Computed values

| formula | symmetry | functional | result |
|---|---|---|---|
| tetragonal Ba2LuHfHO5 | P4/mmm | HSEsol | V/N 15 Å³ per atom |
| cubic TiTaC | F-43m | r2SCAN | V/N 14 Å³ per atom |
| trigonal LiTa2S6(10-11) surface | P-31m | r²SCAN+D4 | vacuum work function 6.1 eV |
| tetragonal TaV2Si | P4_2/mmc | r2SCAN | bulk modulus B 201 GPa |